{"formula": "NbTaCr2C4", "sg": "P2/m", "xc": "MACE-MPA-0 (machine-learned potential)", "average volume per atom [Å³/atom]": 10}
{"formula": "CuAu-type GaInP2", "xc": "CHGNet 0.3.0 (machine-learned potential)", "average volume per atom [Å³/atom]": 23}